WC predicts that Sr$_2$Ca$_2$Sb$_2$Se (space group I4/mmm, No. 139) has an orientationally averaged effective hole mass (harmonic average) of 0.284 m₀.
r2SCAN+D3(BJ) gives H3Se2 (space group P1) (at 2 GPa) (remark: doubtful) an orientationally averaged effective hole mass (harmonic average) of 0.939 m₀.
TM gives the calcium oxide CaO$_2$ (space group Pa$\bar{3}$, No. 205) an orientationally averaged effective hole mass (harmonic average) of 1.984 m₀.
LDA gives Na2H4InO4Cl (space group P4/nmm) (remark: doubtful) an orientationally averaged effective hole mass (harmonic average) of 5.609 m₀.
PBEsol gives the lead gallium tantalum oxide Pb$_4$GaTaO$_8$ (space group Cmmm, No. 65) (at 2 GPa) an orientationally averaged effective hole mass (harmonic average) of 0.430 m₀.
PBEsol predicts that Sc$_2$CO (space group R$\bar{3}$m, No. 166) has an orientationally averaged effective hole mass (harmonic average) of 0.482 m₀.
SCAN gives Li$_3$NbS$_2$Se$_2$ (space group Cmm2, No. 35) (remark: doubtful) an orientationally averaged effective hole mass (harmonic average) of 1.908 m₀.
PBEsol gives the aluminum gallium selenide Al$_3$GaSe$_6$ (space group Cm, No. 8) (+3% biaxial strain in the (001) plane) an orientationally averaged effective hole mass (harmonic average) of 0.518 m₀, an elastic strain energy of 7.997 meV/atom and an average in-plane normal stress (+ tensile, − compressive) of 1.625 GPa.
TASK predicts that Pb$_2$Cd$_6$S$_7$Se (space group P3m1, No. 156) has an orientationally averaged effective hole mass (harmonic average) of 0.525 m₀.
GLLB-SC predicts that the barium lead tin oxide BaPbSn$_2$O$_6$ (space group Amm2, No. 38) has an orientationally averaged effective hole mass (harmonic average) of 1.493 m₀.
r2SCAN gives the barium tin oxide BaSnO$_3$ (space group R$\bar{3}$, No. 148) (at 10 GPa) (remark: doubtful) an orientationally averaged effective hole mass (harmonic average) of 1.947 m₀.
vdW-DF-C09 gives Mg2Hg2ZnTe5 (space group I-4m2) (+1% biaxial strain in the (001) plane) an orientationally averaged effective hole mass (harmonic average) of 0.211 m₀.
r2SCAN+D4 gives the copper indium aluminum oxide Cu$_2$InAlO$_4$ (space group P2/m, No. 10) (+1% biaxial strain in the (100) plane, other dimensions held) (remark: doubtful) an orientationally averaged effective hole mass (harmonic average) of 1.212 m₀.
r2SCAN gives the barium strontium palladium telluride Ba$_3$SrPd$_4$Te$_4$ (space group C2, No. 5) (+0.75% biaxial strain in the (010) plane) an orientationally averaged effective hole mass (harmonic average) of 0.218 m₀, an elastic strain energy of 0.819 meV/atom and an average in-plane normal stress (+ tensile, − compressive) of 0.652 GPa.
PBEsol gives the thallium ytterbium sulfide TlYbS$_2$ (space group P6$_3$/mmc, No. 194) (remark: 4f levels left out) an orientationally averaged effective hole mass (harmonic average) of 0.315 m₀, a G$_H$ of 29.41 GPa, a Young's modulus (Voigt–Reuss–Hill average) of 74.62 GPa, a C$_{11}$ of 91.88 GPa and a C$_{12}$ of 31.95 GPa.
LDA predicts that C14H12O8S4 (space group P-1) (at 1.5 GPa) has an orientationally averaged effective hole mass (harmonic average) of 1.772 m₀.
optB86b-vdW predicts that fcc Ar (space group Fm-3m) (remark: doubtful) has an orientationally averaged effective hole mass (harmonic average) of 2.661 m₀.
r2SCAN+D3(BJ) gives C$_6$H$_2$B$_2$Cl$_2$Se$_4$ (space group P$\bar{1}$, No. 2) (-2% biaxial strain in the (001) plane) (remark: doubtful) an orientationally averaged effective hole mass (harmonic average) of 2.331 m₀.
r2SCAN gives Pb$_2$Mg$_2$SSe$_3$ (space group P4mm, No. 99) (at 1.5 GPa) an orientationally averaged effective hole mass (harmonic average) of 0.311 m₀.
OFR2 predicts that K$_4$Cd$_4$As$_2$BiSb (space group I4mm, No. 107) (remark: doubtful: the gap is so narrow that the bands may be inverted) has an orientationally averaged effective hole mass (harmonic average) of 0.114 m₀.
PBEsol gives orthorhombic BaTiO$_3$ (+1.8% shear strain between [001] and [010]) (remark: doubtful) an orientationally averaged effective hole mass (harmonic average) of 1.201 m₀.
r2SCAN predicts that Li4Sn2S5O (space group Cm) has an orientationally averaged effective hole mass (harmonic average) of 1.081 m₀.
r2SCAN predicts that AgHF2 (space group P63/mmc) (+2.4% biaxial strain in the (0001) plane) (remark: doubtful) has an orientationally averaged effective hole mass (harmonic average) of 4.896 m₀.
SG4 predicts that C$_3$H$_9$IPb (space group P2$_1$/m, No. 11) (remark: doubtful) has an orientationally averaged effective hole mass (harmonic average) of 3.323 m₀.